Calculated properties

gaseous ScCl2(NiPr2)⁻, doublet, anion of: dichloro(diisopropylamido)scandium; ωB97X-D3(BJ); Hirshfeld partial charge on scandium: 0.22 e; Hirshfeld partial charge on each chlorine atom: -0.40 e; Hirshfeld fragment charge, NiPr₂: -0.42 e; unpaired spin population on scandium from Hirshfeld analysis: 0.89; Hirshfeld atomic spin population of each Cl: 0.02; diisopropylamido-ligand Hirshfeld spin: 0.07